r²SCAN predicts that a S-on-Se substitution (site 8 of 8) in triclinic Pb5Zn5Se8Te2 in No. 1 (1 in every 16 substituted) has a substitution energy of -0.04 eV.
rev-vdW-DF2 predicts that a Sn-on-Ge substitution in rhombohedral Ac2GeI2 in No. 166 (1 in every 7 substituted) has a substitution energy of 0.34 eV.
GGA-PBEsol gives a substitutional Hf dopant in face-centered cubic Zr (1 in every 27 substituted) a substitution energy of 0.07 eV.
MS1 predicts that Zn substituting for Ag in Ag2CdSiS2Se2 in C2 (1 in 8) (remark: doubtful: it includes the strain energy of another functional's geometry) has a substitution energy of 0.41 eV.